hybrid DFT (HSE06) predicts that Al_Mo (site 3 of 3) in a sheet of W2Mo3S2Se8 (1-in-6 replacement) (remark: doubtful: the run may have ended in a false, metastable or unconverged electronic or spin state) has an electron affinity χ of 5.2 eV. HSE06+D3 predicts that an isolated sheet of TaS2H (No. 160) (number of layers: 1) has an electron affinity χ of 3.8 eV. DFT (PBEsol) gives a (100)-oriented surface of BeZnS2 (No. 33) (6.2 Å thin film) an electron affinity χ of 3.1 eV. hybrid DFT (HSE06) predicts that a (100)-oriented surface of Cd4HgTe5 (No. 119) (9.2 Å thin film) has an electron affinity χ of 3.8 eV.